DFT results

Task: estimate the transition-state theory on optB88-vdW//r²SCAN+rVV10 result for triisobutylaluminium adsorbed on a full inhibitor layer of (dimethylamino)trimethylsilane (bound by SiMe3(NMe2) → SiC5H14N* + ½ H2; 2.0 per nm²) on bare tungsten(110) (1.48 nm² surface unit cell) (remark: not checked against measurements; with estimated vibrations).
Answer: Arrhenius desorption activation energy of the intact molecule at 250 °C 0.94 eV, 150 °C rate constant for desorption as the intact molecule, as log10(k/s⁻¹) 8.2, 250 °C rate constant for desorption as the intact molecule, as log10(k/s⁻¹) 10.4 and 350 °C rate constant for desorption as the intact molecule, as log10(k/s⁻¹) 11.8

Task: estimate the r²SCAN+rVV10 result for H2 adsorbed on a full inhibitor layer of butyltrihydroxysilane (bound by Si(nBu)(OH)3 + H* → SiC4H11O2* + H2O; 2.8 per nm²) on amorphous SiO2 surface with an OH density of 4.1 nm⁻² (1.45 nm² surface unit cell) (remark: one patch of a glass that a learned potential made; the slab has a lower form).
Answer: shortest H–O distance between the molecule and the surface (H in the molecule, O in the surface) 2.67 Å and net Bader charge on the adsorbed molecule 0.00 e

Task: estimate the optB88-vdW//r²SCAN+rVV10 result for the reaction OH* + OctSH → C8H17S* + H2O (OctSH = 1-octanethiol) on amorphous HfO2 surface with an OH density of 6.7 nm⁻² (2.39 nm² surface unit cell) (remark: r2SCAN+rVV10 missed its lab check on barriers; a lower path may exist; one patch of a glass that a learned potential made).
Answer: activation barrier relative to the adsorbed state 0.62 eV and apparent activation energy relative to the separated reactants -1.05 eV

Task: estimate the optB88-vdW//r²SCAN+rVV10 result for tricarbonyl(trimethylenemethane)ruthenium adsorbed on a full inhibitor layer of phenylphosphonic acid (bound by PhPO3H2 → PC6H6O3* + ½ H2; 4.5 per nm²), less one molecule per cell, on clean (100) surface of TiN (1.78 nm² surface unit cell) (remark: not checked against measurements).
Answer: molecular E_ads, negative for exothermic adsorption -0.74 eV

Task: estimate the transition-state theory on optB88-vdW//r²SCAN+rVV10 result for tetrakis(dimethylamido)hafnium adsorbed on a full inhibitor layer of (dimethylamino)trimethylsilane (bound by SiMe3(NMe2) → SiC5H14N* + ½ H2; 2.2 per nm²) on bare Ru(10-10) (0.92 nm² cell) (remark: not checked against measurements; crowded by its periodic images; its electronic state is in doubt; r2SCAN+rVV10's magnetism here may be an artefact; the inhibitors move aside, over an unknown barrier; with estimated vibrations).
Answer: Arrhenius desorption activation energy of the intact molecule at 250 °C 1.28 eV, 150 °C rate constant for desorption as the intact molecule, as log10(k/s⁻¹) 3.8, 250 °C rate constant for desorption as the intact molecule, as log10(k/s⁻¹) 6.7 and 350 °C rate constant for desorption as the intact molecule, as log10(k/s⁻¹) 8.7